Computed values

Task: estimate the HSE12 result for ZnInAlSeTe3 (P1).
Answer: minimum optical phonon frequency ω_min at the Γ point (imaginary modes negative) 61.26 1/cm

Q: What does MACE-MPA-0 (machine-learned potential) give for Mo2TiSi3 (No. 38) (uniaxially strained by +0.75% along [010])?
A: The minimum optical phonon frequency ω_min at the Γ point (imaginary modes negative) is 103.6 1/cm.

Q: What does rVV10 give for KGaSSe (No. 160) (at the lattice parameters of TlGaSSe)?
A: The minimum optical phonon frequency ω_min at the Γ point (imaginary modes negative) is -90.06 1/cm.

Q: What does LDA give for TiAuAl (No. 216)?
A: The minimum optical phonon frequency ω_min at the Γ point (imaginary modes negative) is 237.0 1/cm.

Task: estimate the PET-OMat-S (machine-learned potential) result for MgSn4Se5 (No. 166) (biaxially strained by +1% in the (0001) plane).
Answer: minimum optical phonon frequency ω_min at the Γ point (imaginary modes negative) 11.44 1/cm

Task: estimate the SevenNet-0+D3(BJ) (machine-learned potential) result for BaSiS3 (C2/m).
Answer: minimum optical phonon frequency ω_min at the Γ point (imaginary modes negative) 49.80 1/cm

Task: estimate the Stillinger-Weber (force field) result for Zn6S3Se2Te (No. 115).
Answer: minimum optical phonon frequency ω_min at the Γ point (imaginary modes negative) 55.40 1/cm

Q: What does PET-OMAD-S (machine-learned potential) give for Ga2AlP2Sb (No. 119)?
A: The minimum optical phonon frequency ω_min at the Γ point (imaginary modes negative) is 66.24 1/cm.